a single Al adatom on Al(111) with a 3:1 Al:Au mixed surface layer was studied in transition-state theory on RPBE with r2SCAN+rVV10's prefactor (remark: not checked against measurements; the added element's arrangement is assumed; the prefactor is assumed, and may be tenfold off), where its rate per path of exchange with a surface atom (25 °C) equals 2.9e+10 s⁻¹ and its rate per path of exchange with a surface atom (100 °C) equals 8.2e+10 s⁻¹.
Within r2SCAN+rVV10, the etch step (*C)3Si• + HF(g) → (*C)3SiF + H(g) (the dangling bond taking F from HF) on 4H-SiC(0001), with one H on each top Si atom (0.98 nm² cell) (remark: this method missed its lab check on barriers; a lower path may exist; on the hexagonally stacked one of this polytype's two terraces; semilocal DFT tends to lower or remove radicals' barriers) is found to have an activation barrier (from the adsorbed state) of 0.89 eV, a transition-state energy (relative to the separated reactants) of 0.68 eV and a reverse barrier (from the adsorbed products) of 1.25 eV.
Within HSE06, La replacing Zr adjacent to an O-site vacancy in monoclinic zirconia (P21/c, #14) (charge -2, spin 1/2, on the O site with 3 Zr at a mean 2.09 Å, about C1 symmetry, nucleus: Zr with 7 O at 2.11 to 2.26 Å, 3.27 Å from the atom with the most spin) (remark: hardly checked against measurements for such a metal; the orbital term is left out, and may be large; the isotropic part lacks core polarization) is found to have an axial ⁹¹Zr hyperfine coupling b (A∥ = a + 2b) of -6.13 MHz.
the gas-phase proton-transfer reaction Al(C2H5)2F + HF → Al(C2H5)F2 + C2H6 was studied in transition-state theory with Eckart tunneling on ωB97M-V//ωB97X-D3(BJ) (remark: this method missed its lab check on rates; overstated, as the saddle lies below the reactants), where its log10 of the reaction probability per collision (100 °C, high-pressure limit) equals -1.3, its log10 of the reaction probability per collision (200 °C, high-pressure limit) equals -1.9, its log10 of the reaction probability per collision (300 °C, high-pressure limit) equals -2.3 and its log10 of the reaction probability per collision (400 °C, high-pressure limit) equals -2.6.
Within HSE06//r2SCAN+rVV10, pristine rutile GeO2(110) after adsorption of 0.9 HCl/nm² (lateral cell area of 1.07 nm²) (remark: sensitive to the slab's thickness) is found to have a highest occupied level of the slab's upper half (relative to vacuum) of -9.06 eV and a lowest unoccupied level of the slab's upper half (relative to vacuum) of -5.47 eV.
Within HSE06 on r2SCAN geometries, a Ga atom (bonded to 4 O; 2.46 Å from the defect) at interstitial H (charge +1; as a hydroxyl; nearest metals Ga at 2.4 Å, Ga at 2.5 Å, Zn at 2.5 Å, Ga at 2.6 Å and Ga at 3.4 Å) in gallium zinc oxide (amorphous, 2 Ga per 1 Zn) (remark: such values missed their lab check; a learned potential made the glass; includes a lasting rearrangement of the glass) is found to have a quadrupole coupling C_Q of ⁷¹Ga of 8.6 MHz.
the gas-phase ligand exchange Al(CH3CH(CH3)O)(CH3)2 + GeH4 → AlH(CH3CH(CH3)O)(CH3) + GeH3CH3 was studied in PW6B95-D3(BJ)//ωB97X-D3(BJ) (remark: not checked against measurements), where its activation enthalpy at 298 K (from separated reactants, singlet path) equals 117.2 kJ/mol.
the (0001) face of β-Si3N4 (6.0 OH + 6.0 NH per nm²) after adsorption of 0.7 HCl per nm² (lateral cell area of 1.50 nm²) was studied in r2SCAN+rVV10 (remark: from a provisional projection; the starting surface has a lower form), where its mean ICOHP of the intact back bonds to Si before the modification (surface N bonded to 1 H of the added atoms) equals -8.42 eV and its mean ICOHP of the intact back bonds to Si after the modification (surface N bonded to 1 H of the added atoms) equals -6.52 eV.